{"formula": "Mg3La4Y (110) surface", "sg": "P4/mmm", "case": "5.4 Å slab", "xc": "HSE06", "remark": "doubtful: it includes the strain energy of another functional's geometry", "surface formation energy [J/m2]": 0.80}